{"compound": "HfGe2Te4Se", "space_group": "Cmcm, orthorhombic", "method": "r²SCAN+rVV10", "ΔHf [eV/atom]": -0.5}
{"compound": "SiH2I2", "space_group": "Fmm2, orthorhombic", "method": "r²SCAN+rVV10", "ΔHf [eV/atom]": -0.2}
{"compound": "RaB2S4", "space_group": "P4/n", "method": "r²SCAN+rVV10", "ΔHf [eV/atom]": -1.1}
{"compound": "LiMg2IO6", "space_group": "R3, rhombohedral", "method": "r2SCAN", "ΔHf [eV/atom]": -1.8}
{"compound": "CaCuSbH", "space_group": "P4/nmm, tetragonal", "method": "r²SCAN+rVV10", "ΔHf [eV/atom]": -0.5}
{"compound": "RbSbB6O12", "space_group": "P2_13, cubic", "method": "r²SCAN+rVV10", "ΔHf [eV/atom]": -2.4}
{"compound": "Li2CuSn2", "space_group": "I4_1/amd, tetragonal", "method": "r2SCAN", "ΔHf [eV/atom]": -0.3}
{"compound": "CaSnS2", "space_group": "R-3m, rhombohedral", "method": "r²SCAN+rVV10", "ΔHf [eV/atom]": -1.4}
{"compound": "In2HfS5", "space_group": "P-3m1", "method": "r²SCAN+rVV10", "ΔHf [eV/atom]": -1.1}
{"compound": "Na5Si(PO4)3", "space_group": "R3c", "method": "PBEsol", "ΔHf [eV/atom]": -2.2}
{"compound": "thorium oxyselenide", "space_group": "P4/nmm, tetragonal", "method": "r2SCAN", "ΔHf [eV/atom]": -3.2}
{"compound": "KAlSi2O6", "space_group": "P1", "method": "r2SCAN", "ΔHf [eV/atom]": -3.0, "lab value": "KAlSi2O6 (leucite, I41/a): formation enthalpy -3038.7 kJ/mol (298.15 K)"}